Calculated properties

Formula & Space group & Functional & Result \\
\hline
Bi$_5$ZnSr$_8$ & I$\bar{4}$ & r2SCAN+rVV10 & 3d orbital population per Zn atom (occupied states) 10; occupied Zn 3d band centre relative to E$_F$ -7.74 eV; 6s orbital population per Bi atom (occupied states) 1.8; occupied Bi 6s band centre relative to E$_F$ -10.27 eV; 6p orbital population per Bi atom (occupied states) 4.9; occupied Bi 6p band centre relative to E$_F$ -1.68 eV \\
Ga$_2$Zn$_3$Zr$_3$ & Cmcm & r2SCAN & Zr 4d partial density of states at the Fermi level per eV per Zr atom 1.20; Zn 3d partial density of states at the Fermi level per eV per Zn atom 0.024; Ga 4s partial density of states at the Fermi level per eV per Ga atom 0.014; Ga 4p partial density of states at the Fermi level per eV per Ga atom 0.22 \\
Sc$_2$BrCl$_2$ & C2/m & HSE06 & computed E$_g$^dir 1.23 eV; computed electronic band gap E$_g$ with SOC included 1.13 eV \\
AlCu$_2$Ba$_2$F$_{11}$ & P3$_2$ & HSE06 & magnitude of the largest Cu magnetic moment within atomic spheres 0.81 μB \\
ZnSrNaF$_6$ & P312 & r2SCAN & saturation magnetisation μ_0M_s 0.088 T; DOS spin polarization at E$_F$ -100 % \\
Ba2MgZn7 & P-4m2 & r2SCAN & unscreened free-carrier plasma energy ħω_p 4.79 eV; unscreened plasma energy (minimum over polarisation directions) 4.15 eV; energy of the lowest plasmon mode 10.16 eV; −ε′/ε″ (633 nm) 0.74; total solar absorptance of an opaque surface 32 %; visible light transmission (VLT) through a 10 nm film 33 % \\
ZnLa$_2$Si$_3$ & Fmmm & r2SCAN & wavelength at the reflectance minimum 470 nm; reflectivity at the dip wavelength 38 % \\
K3Nd3P4S16 & C2/c & r2SCAN+rVV10 & hole effective mass at 2° from the a axis 4.7 m0; effective mass of holes in the b direction 12 m0; hole effective mass at 2° from the normal to the ab plane 21 m0 \\
Al$_3$Ga$_2$PtSc$_3$ & P$\bar{6}$2m & r2SCAN & Ga quadrupolar coupling magnitude 18.9 MHz; highest zero-field quadrupole resonance frequency of the Ga nuclei 9.47 MHz; EFG V$_{zz}$ (Al) -1.50 ×10²¹ V/m²; EFG asymmetry parameter η at the Al site 0.58; Al quadrupolar coupling magnitude 5.33 MHz; highest zero-field quadrupole resonance frequency of the Al nuclei 1.51 MHz \\
SnAuLaS & R$\bar{3}$m & r2SCAN+rVV10 & EFG V$_{zz}$ (La) 2.20 ×10²¹ V/m²; EFG asymmetry parameter η at the La site 0.00; La quadrupolar coupling magnitude 11.0 MHz; highest zero-field quadrupole resonance frequency of the La nuclei 2.35 MHz; EFG V$_{zz}$ (Sn) 5.79 ×10²¹ V/m²; EFG asymmetry parameter η at the Sn site 0.00 \\
Gd2S3 & Pnma & r2SCAN shifted to the HSE06 gap & RI (long-wavelength limit) 2.69; electronic dielectric constant 7.21; refractive index at 589 nm 2.94; long-wavelength birefringence 0.038; optical birefringence at 589 nm 0.036; optical absorption edge at 1 μm⁻¹ (direct transitions only) 2.01 eV \\
Sr$_3$GeSe$_4$ & Pmn2$_1$ & r2SCAN+rVV10 & mean Bader basin volume V$_{Bader}$ of Sr 19.5 Å³; mean Bader basin volume V$_{Bader}$ of Ge 22.7 Å³; mean Bader basin volume V$_{Bader}$ of Se 38.5 Å³ \\